MoOI* dissociation to MoI* + O* over the hexagonal MoSi2(10-11) surface with Si termination by rev-vdW-DF2 → Mo-O distance in the transition state (breaking bond) 2.74 Å, magnitude of the transition state's imaginary frequency (rigid slab) 134 cm-1, net Bader charge on the adsorbate in the transition state -1.46 e, zero-point correction to the forward barrier -0.02 eV
loss of one O atom from adsorbed MoOCl4 to the Mo(110) surface, leaving MoCl4* and O*, at a silicon precoverage of 10.7 atoms per nm², A = 1.12 nm² by rev-vdW-DF2 → Mo-O distance in the transition state (breaking bond) 2.12 Å, magnitude of the transition state's imaginary frequency (rigid slab) 40 cm-1, net Bader charge on the adsorbate in the transition state -2.14 e, zero-point correction to the forward barrier -0.02 eV